crystal	system	functional	remark	Nb-N distance (bond to the leaving group) [Å]	magnitude of the imaginary frequency [cm-1]
third transition state in the aqueous cleavage of the Nb-N bond of NbO(OH)2-NHNbO(OH)2 (a cluster model of the oxidised surface of a nitride of Nb) by HF2⁻	3 further explicit waters, etchant at 1 mol/L, a path on which the metal first binds the new group; at this point: Nb-N breaks	B3LYP-D4/C-PCM	the vibrations don't confirm a saddle	3.409	29